With r²SCAN, we obtain for Cu2Pt2La3Ge4 (Immm) a permittivity at 633 nm (ε1) of 2.3 and a permittivity at 633 nm (ε2) of 12.

Calculations on AgRh4Sr2Sb3 (P-4m2) with r²SCAN yield a permittivity at 633 nm (ε1) of -1.2 and a permittivity at 633 nm (ε2) of 14.

Calculations on Au7Ga3 (P63mc) with r²SCAN yield a permittivity at 633 nm (ε1) of -16 and a permittivity at 633 nm (ε2) of 25.

Calculations on SnAlTi2 (P4/mmm) with r²SCAN yield a permittivity at 633 nm (ε1) of 1.3 and a permittivity at 633 nm (ε2) of 14.